First-principles data

According to rev-vdW-DF2, the reaction Ir(hfac)(CO)2* + H* → Ir(CO)2* + Hhfac* on Ir(211) precovered with 5.5 H per nm² (1.82 nm² cell, Hhfac: hexafluoroacetylacetone (enol), hfac: hexafluoroacetylacetonate) has an Ir-O bond length in the transition state (breaking bond) of 2.99 Å, a TS O···H distance (bond formation) of 1.22 Å, an imaginary frequency of the transition state (magnitude, rigid slab) of 1167 cm-1, a Bader charge on the adsorbate in the transition state (net) of -0.53 e and a ZPE correction to the forward barrier of -0.07 eV.